First-principles data

compound & space group & method & absorption of a small sphere in water (400 to 700 nm) [μm²/μm³] & absorption of a small sphere in water (700 to 1350 nm) [μm²/μm³] \\
\hline
tetragonal Ta3RhPt2 & P4/mmm, no. 123 & r²SCAN & 13 & 4.9 \\
orthorhombic La3Y2In3 & Immm, no. 71 & r²SCAN & 18 & 4.5 \\
tetragonal Sr4Ag2N & I4/mmm, no. 139 & r²SCAN & 29 & 13 \\
monoclinic Pd3Bi4 & C2/m, no. 12 & r²SCAN & 16 & 3.6 \\
La2Rh2Ga & Immm & r²SCAN & 14 & 5.7 \\
trigonal WFeP8 & P-31c, no. 163 & r²SCAN & 6.1 & 2.3 \\
orthorhombic La4IrSe3 & Cmmm, no. 65 & r²SCAN+rVV10 & 9.1 & 12 \\
Ag12GaAl6 & R-3 & r²SCAN & 15 & 2.9 \\
WPd6Ag & P4/mmm & r²SCAN & 9.2 & 2.4 \\
hexagonal ordered Mg1.5Cd1.5Rh & P-62m, no. 189 & r²SCAN & 17 & 4.8 \\
rhombohedral Sr2Mg15In2 & R-3m, no. 166 & r²SCAN & 9.0 & 2.4 \\
CaCu5Si2 & Immm & r²SCAN & 30 & 4.6 \\
tetragonal HfTaRu2 & P4/mmm, no. 123 & r²SCAN & 8.3 & 6.9 \\
hexagonal YPd2Ga3 & P6/mmm, no. 191 & r²SCAN & 21 & 7.5 \\
tetragonal TiNbGe2As2 & P4mm, no. 99 & r²SCAN & 6.4 & 4.0 \\
tetragonal Hf4Pd15Au & P4/mmm, no. 123 & r²SCAN & 8.1 & 3.3 \\
Y3Au2Al4 & C2/m & r²SCAN & 19 & 4.9 \\
rhombohedral RhPt2Al4 & R-3m, no. 166 & r²SCAN & 22 & 5.8 \\
orthorhombic AgAuP4 & Cmmm, no. 65 & r²SCAN & 18 & 6.8 \\
BiScS2 & C2/c & r²SCAN+rVV10 & 14 & 13 \\
LaIn6Sn & Cmmm & r²SCAN & 11 & 2.0 \\
tetragonal CaIn4Ga2 & P4/nbm, no. 125 & r²SCAN & 8.7 & 3.3 \\
orthorhombic Pd5AuSn4 & Immm, no. 71 & r²SCAN & 21 & 4.2 \\
Zr2Ni9Sn & P4/mmm & r²SCAN & 11 & 2.4 \\
triclinic Zn2Ga4Al5 & P-1, no. 2 & r²SCAN & 3.1 & 0.96 \\
Pt3GaB & R32 & r²SCAN & 17 & 4.3 \\
orthorhombic PtAg8Au2 & Immm, no. 71 & r²SCAN & 32 & 2.9 \\
L12-ordered AgAu3 & - & r²SCAN & 34 & 0.74 \\
tetragonal HfZrZn & I4mm, no. 107 & r²SCAN & 12 & 5.0 \\
Mg5Pd6Si & Cmmm & r²SCAN & 34 & 2.9 \\
Ti4Rh3 & R-3 & r²SCAN & 15 & 3.6 \\
rhombohedral Sc4CoRhCu2 & R-3m, no. 166 & r²SCAN & 22 & 7.4 \\